First-principles data

Pd on C's site in C in Fd-3m (charge -2, spin 1, about C3v symmetry, nucleus: C with 4 C at 1.54 to 1.56 Å, 2.97 Å from the atom with the most spin, mean of 3 alike) was studied in r2SCAN on HSE06 geometries (remark: in a test radical the isotropic part was over 25% off the all-electron value), where its carbon-13 contact hyperfine coupling equals 6.00 MHz and its dipolar ¹³C hyperfine coupling constant T (A∥ = a_iso + 2T) equals -0.49 MHz.
Within PBEsol on HSE06 geometries, a pair made of a C antisite on the Si site and a C antisite on the Si site (C_Si–C_Si) in 3C-silicon carbide in #216 (3C polytype, charge +1, spin 1/2, about Cs symmetry, nucleus: C with 4 C at 1.57 to 1.67 Å, part of the defect, 1.57 Å from the atom with the most spin) is found to have a carbon-13 contact hyperfine coupling of -17.4 MHz, a dipolar ¹³C hyperfine coupling constant T (A∥ = a_iso + 2T) of 0.86 MHz and a local spin population from Voronoi analysis of 0.001 electrons.